Formula	Case	Functional	Remark	Result
W(110), with half a layer of O in threefold hollows (2×1)	inhibitor layer of butanethiol (bound by BuSH → C4H9S* + ½ H2), 1.70 nm² cell	rev-vdW-DF2//r2SCAN+rVV10	r2SCAN+rVV10 missed its lab check on layers' densities and losses	differential reaction energy per molecule between coverages of 0 and 0.6 nm⁻² -2.02 eV
amorphous HfO₂ with 6.7 OH per 100 Å² of surface	reaction O-H* + Y(MeCp)3 → O-Y(MeCp)2* + MeCpH (Y(MeCp)3 = tris(methylcyclopentadienyl)yttrium) at a full inhibitor layer of butanethiol (bound by BuSH + OH* → C4H9S* + H2O; 3.3 per nm²), less one molecule per cell,, 1.19 nm² cell, gas at 10 Pa	transition-state theory on r2SCAN+rVV10	not checked against measurements; one patch of a glass that a learned potential made; the separated products may be too high; with estimated vibrations	Arrhenius desorption energy E_des of the gaseous product, T = 250 °C 0.86 eV; log₁₀ of the Arrhenius prefactor for desorption of the gaseous reaction product, in s⁻¹, at 250 °C 17.1; log10[k_des(product) (s⁻¹)] at 250 °C 8.8
TiN(111) capped by 1 ML O in the next-layer N positions, with one in three O bearing H	reaction C5H13O3Si* + H2 → C5H14O3Si + H* at a full inhibitor layer of trimethoxy(propyl)silane (bound by Si(nPr)(OMe)3 + H* → SiC5H13O2* + CH4O; 1.8 per nm²), 1.62 nm² cell	r2SCAN+rVV10	-	q_Bader of the reacting O atom at the transition state -1.49 e
a-SiO₂ with 4.1 F/nm²	reaction MoOCl4 → MoOCl3* + Cl* (opening one of the surface's Si-O bonds), 1.45 nm² cell	optB88-vdW//r2SCAN+rVV10	r2SCAN+rVV10 missed its lab check on barriers; a higher saddle may lie on the way; one patch of a glass that a learned potential made; the slab has a lower form	activation energy from the adsorbed state 1.34 eV; saddle-point energy relative to the isolated reactants 0.48 eV
bare Ru(0001) surface	reaction [C4H11O3Si]H* + HfCp(NMe2)3 → [C4H11O3Si]Hf(C5H5)(NMe2)2* + HNMe2 (HfCp(NMe2)3 = (cyclopentadienyl)tris(dimethylamido)hafnium) at a full inhibitor layer of butyltrihydroxysilane (bound by Si(nBu)(OH)3 → SiC4H11O3* + ½ H2; 5.1 per nm²), 1.57 nm² cell, gas at 10 Pa	transition-state theory on r2SCAN+rVV10	not checked against measurements; from a constrained structure, not a true saddle; the final products' energy is unknown; with estimated vibrations	lg(r_net / s⁻¹) per site, competing pathways excluded, T = 150 °C -43.4; lg(r_net / s⁻¹) per site, competing pathways excluded, T = 250 °C -36.4; lg(r_net / s⁻¹) per site, competing pathways excluded, T = 350 °C -31.7